Computed values

At the r2SCAN meta-GGA level, Cu5In (space group C2/m) (-3% biaxial strain in the (001) plane) shows a lattice constant a of 4.420 Å, a lattice constant b of 7.787 Å, a lattice constant c of 4.604 Å, a density of 9.503 g/cm³, a mean distance to the nearest neighbour of 2.534 Å and a shortest distance from Cu to its first shell of neighbours of 2.497 Å.

According to HSE06+D3(BJ), PtSe4Ti (space group P-3m1, no. 164) has a lowest optical phonon at the zone centre (negative if imaginary) of 41.15 cm⁻¹.

According to r2SCAN meta-GGA, S4SiZn2 (space group Fd-3m, no. 227) has a birefringence (extraordinary less ordinary index) of 0.000.

At the HSE06 hybrid DFT level, Ga3BP4 (space group P-4m2) shows a calculated smallest direct gap of 1.411 eV.

At the DFT (PBEsol) level, In2SSn (space group I-42d, no. 122) (remark: without LO-TO splitting) shows a highest zone-center phonon frequency of 227 cm⁻¹.

According to DFT (PBEsol), MgMn3SeSTe2 (space group Pm) (remark: not the ground state; without LO-TO splitting) has a highest zone-center phonon frequency of 306 cm⁻¹.

At the r2SCAN meta-GGA level, Mo2Nb3W2 (space group R-3m, no. 166) shows a resistivity at 300 K of 6 μΩ cm.

According to PET-OMAD-S (machine-learned potential), Al2CoFe (space group Fm-3m, no. 225) (pressure: 10 GPa) has a shear modulus (Hill average) of 135.6 GPa, a Young's modulus (Hill average) of 339.5 GPa, an elastic constant C11 of 357.4 GPa, an elastic constant C12 of 163.5 GPa, an elastic constant C44 of 169.7 GPa and a Poisson's ratio (Hill average) of 0.252.

According to HSE06 hybrid DFT, tetragonal PbTiO3 (space group P4mm) (remark: doubtful: it relaxed to a cell whose proportions differ from the given one's by over 8%) has a calculated band gap of 3.2 eV.

According to r2SCAN meta-GGA, Sr3CaS3O (space group Amm2) has a formation energy of -2.5 eV per atom.

At the r2SCAN meta-GGA level, Nb5Ta (space group C2/m, no. 12) shows a density of states within about 0.2 eV of the Fermi level of 1.416 states/eV per atom.

At the DFT-LDA level, CoGeIrMn (space group F-43m, no. 216) shows a volume of 12 Å³ per atom.

According to MACE-MPA-0 (machine-learned potential), WMoSiGe3 (space group Cm) (-1% uniaxial strain along [100]) (remark: without LO-TO splitting) has a highest zone-center phonon frequency of 308 cm⁻¹.

At the DFT-LDA level, BCu3S4 (space group I-42m, no. 121) shows a density of states within about 0.2 eV of the Fermi level of 0.564 states/eV per atom.

At the PET-OMAD-S (machine-learned potential) level, AgAu4Ba2Sb3 (space group P-4m2, no. 115) (remark: without LO-TO splitting) shows a highest zone-center phonon frequency of 163 cm⁻¹.

At the r2SCAN meta-GGA level, Br2F2KRb (space group Cmcm, no. 63) (biaxial ε_∥ = -1.5%, (100) plane) shows a lowest optical phonon at the zone centre (negative if imaginary) of 43.39 cm⁻¹, a mean electronic relative permittivity of 2.713 and a long-wavelength refractive index (mean over directions) of 1.647.